Crystal & Space group & Functional & Result \\
\hline
Sn$_2$InSbSe$_5$ & Cmc2$_1$ & r²SCAN + spin-orbit coupling & SOC-corrected r2SCAN band gap 0.88 eV \\
TlKI$_2$ & R$\bar{3}$m & r²SCAN+rVV10 & electron band mass 0.44 m_e \\
Ga$_2$Ru$_3$Mn & Cmmm & r²SCAN & small-sphere absorption in water over the 400–700 nm range 12 μm²/μm³; small-sphere absorption in water over the 700–1350 nm range 5.7 μm²/μm³ \\
C$_{12}$H$_{11}$BrO$_4$S & P$\bar{1}$ & r²SCAN+rVV10 & electron DOS mass m$_{de}$ 3.1 m_e; effective density of states in the conduction band at room temperature 1.4e+20 cm⁻³; E$_{CB2}$ − E$_{CB1}$ 0.25 eV; hole effective mass m$_h$* 5.6 m_e; hole DOS mass m$_{dh}$ 5.2 m_e; effective density of states in the valence band at room temperature 3e+20 cm⁻³ \\
MnLi$_2$I$_5$ & Cm & r²SCAN+U+rVV10 & conduction-band effective mass along the bc-plane normal 0.19 m_e; m$_e$*[010] 3.4 m_e; conduction-band effective mass along c 25 m_e \\
Ir$_3$Rh$_3$V$_2$ & Pm & r²SCAN & cell volume per atom 13.6 A^3/atom \\
Rb2NpO2Br4 & C2/m & r²SCAN+U & energy above the ground-state hull 40 meV per atom; ρ$_{calc}$ 4.42 g/cm^3 \\
H$_2$SeO$_4$ & P2$_1$2$_1$2$_1$ & r²SCAN+rVV10 & elastic modulus c$_{44}$ 14.7 GPa; elastic modulus c$_{55}$ 14.3 GPa; elastic modulus c$_{66}$ 14.7 GPa \\
US4Cl & P-1 & r²SCAN+rVV10 & EFG V$_{zz}$ (Cl) 13.9 ×10²¹ V/m²; EFG asymmetry parameter η at the Cl site 0.03; magnitude of the Cl quadrupole coupling constant 27.5 MHz; highest nuclear quadrupole resonance frequency of chlorine 13.8 MHz \\
NaSnBF$_6$ & P1 & r²SCAN shifted to the HSE06 gap & direct absorption onset at α = 1 μm⁻¹ 6.28 eV; calculated excess of the optical onset over the energy gap 0.64 eV; direct absorption onset at α = 10 μm⁻¹ 6.34 eV; optical absorption coefficient for vertical transitions at a wavelength of 589 nm 0.00 per μm; ideal solar cell efficiency η (thickness L = 0.5 μm, direct absorption) 0.0 % \\
Cr$_2$Tl$_3$RbCl$_9$ & P$\bar{3}$m1 & r²SCAN+U+rVV10 & occupied Cr 3d band center relative to the valence band maximum -3.18 eV; Cl 3p orbital occupancy per atom 5.5; occupied Cl 3p band center relative to the valence band maximum -3.64 eV \\
Al$_2$Ag$_{12}$Mg$_5$ & C2/m & r²SCAN & N(E$_F$) 0.27 per eV per atom \\